Calculated properties

r2SCAN meta-GGA run on Ba3BiN in P63/mmc finished: volume = 34.4 Å³/atom